crystal  symmetry  system  functional  remark  effective Arrhenius activation energy at 300 °C for vacancy-mechanism diffusion along [010] via V_Rh, vacancy formation included [eV]  effective activation energy for diffusion along b via the Si antisite-vacancy pair at 300 °C (formation + migration) [eV]  effective activation energy for diffusion via Rh interstitials along the b axis at 300 °C (formation + migration) [eV]  effective activation energy for diffusion via Si interstitials along the b axis at 300 °C (formation + migration) [eV]
Rh2Si  No. 62  off-stoichiometric, +0.2 at.% Rh  RPBE + dilute-defect thermodynamics  the same calculation in r2SCAN missed its lab check on diffusion in compounds  2.61  6.35  3.67  4.90